[r2SCAN] MgZnO2 (Pmc21) with Hf on 3.12% of the Zn sites (6.6×10²⁰ cm⁻³), ordered alloy, periodic array of neutral dopants, at the undoped r2SCAN lattice, no spin-orbit coupling (remark: not checked against measurements): mean energy Ed − Ev of the Hf-derived d level within the conduction band = 5.96 eV, E_min − E_VBM for the Hf d level in the conduction band = 5.63 eV, upper edge of the Hf d level in the conduction band relative to the VBM = 6.45 eV, occupancy of the Hf d level in the conduction band = 0.0 %, fraction of the conduction-band Hf d level localized on Hf = 39 %